Simulation summary

InGaZnO4 in a low-density amorphous state at 5.24 g/cm³, O atom (bonded to 3 In and 1 Ga at 1.93 to 2.33 Å), quenched sample no. 5, free of defects
functional: r²SCAN with semicore states
remark: such values missed their lab check; a learned potential made the glass
¹⁷O quadrupole coupling C_Q (eQV_zz/h): -2.29 MHz